Calculated properties

formula & system & functional & remark & minimum segregation energy over all sites, relative to a substitutional site in bulk NiAl (negative if bound) [eV] \\
\hline
P substituting for Ni at the coincidence interface of NiAl(110) with two sheets of graphene & one solute atom per 1.04 nm², matched at 9:20 surface cells, rotated by 30°, graphene strained by 0.8% and -1.2% & r2SCAN+rVV10 & not checked against measurements; an idealized interface, with no sites tried inside the graphene & -1.91 \\
Ru replacing Al at the coincidence interface of NiAl(110) with O-terminated α-quartz SiO$_{2}$(0001) & interfacial solute density of one atom per 1.74 nm², 15:8 surface cells in coincidence at 30°, SiO$_{2}$ side strained by 2.9% and 0.8% & RPBE & not checked against measurements; an idealized interface, with no sites tried inside the SiO2; the partner has distorted & -0.28 \\